HfSnS₄ in P3m1, +1.5% strain applied along the [11̄00] axis | HSE06+D3 (remark: without LO-TO splitting) | highest zone-center phonon: 365 cm-1
Ta₃AgAu in I4mm | r2SCAN+SOC | volume: 17.5 Å³/atom
In₅GaAs₃PSb₂ in P1, (010)-plane biaxial strain: -1.2% | optB86b-vdW | calculated band gap: 0.00 eV
NiPtCuAl in Pmmm, on the lattice of AgPtCuAl | SCAN | density of states within about 0.2 eV of the Fermi level: 0.307 states/eV per atom | mean Fermi velocity: 4.217 10⁵ m/s | largest spin moment on one atom: 0.000 μB